Calculated properties

crystal & symmetry & case & theory & remark & result \\
\hline
Al2AsSb & Amm2 & (010) surface, 8.1 Å film & hybrid DFT (HSE06) & - & N(E) within ~0.2 eV of E$_F$ 0.342 states/eV per atom \\
ordered Ag$_2$Te$_{0.5}$Se$_{2.5}$(110) surface & #87 & 18.5 Å film & optB88-vdW & - & N(E) within ~0.2 eV of E$_F$ 0.507 states/eV per atom \\
CaAg$_3$In(100) surface & #107 & 10.3 Å film & DFT (r2SCAN) & - & calculated VBM–CBM gap 0.00 eV \\
Ag$_2$AlBSe$_4$(100) surface & #82 & 5.8 Å film & DFT (PBEsol) & - & electron affinity χ 4.37 eV \\
D022 TaAl$_3$ & #139 & rhenium substituting for tantalum (ReTa), 1 in 9 & hybrid DFT (HSE06) & - & energy of substitution 1.10 eV \\
NiAu2 & C2/m & - & HISS & - & calculated VBM–CBM gap 0.00 eV \\
NbRh$_7$ & #225 & neutral interstitial carbon atom (C$_{i}$), 32-atom cell, Nb-rich & DFT (PBEsol) & - & ΔE$_f$ 0.77 eV \\
full-Heusler FeCo$_2$Ge & - & aluminum substituting for germanium (AlGe), 1 in 8 & N12 & doubtful: it includes the strain energy of another functional's geometry & energy of substitution -0.51 eV \\